First-principles data

Compound; Symmetry; System; Method; Remark; Result
monoclinic AlGaO3; #9; phosphorus-for-oxygen substitution (next to 1 Al and 2 Ga), 1 of 24 replaced; HSE06@PBE; -; "calculated gap between filled and empty levels 2.433 eV; net spin moment of the cell 1 μB; largest spin moment on one atom 0.303 μB"
monoclinic Al9Rh2; #14; (001) surface, 8.6 Å thick; PBEsol; -; "mean distance to the nearest neighbour 2.472 Å; distance between the film's outermost nuclei 8.100 Å; shortest distance between two atoms 2.412 Å"
trigonal ordered In0.5Ga0.5P; #156; neutral indium vacancy defect (site 1 of 2), cell size N_atoms = 32; AM05; doubtful: the moment doesn't fit the electron count, so bands are partly filled on this k-mesh; "net spin moment of the cell 0.890 μB; largest spin moment on one atom 0.285 μB"
Na4Mg2SeS3; Fmm2; -; MACE-MPA-0 (machine-learned potential); -; "transverse speed of sound in a polycrystal 2.627 km/s; elastic Debye temperature 292.6 K"
MoSSe; P-3m1; sheet, 2 layers; PBE0@PBE; doubtful; ionization energy 6.42 eV
CaF2-type Ga2Pt; -; (110) surface, 6.3 Å thick; PBE; -; work function 4.52 eV
orthorhombic Mo2Nb; #69; -; PET-MAD-S 1.6 (machine-learned potential); -; bulk modulus 160 GPa
trigonal ordered Ge0.25Sn0.5Si0.25O2; #143; -; PBE+D3; -; hole mass (harmonic mean over directions) 3.015 m_e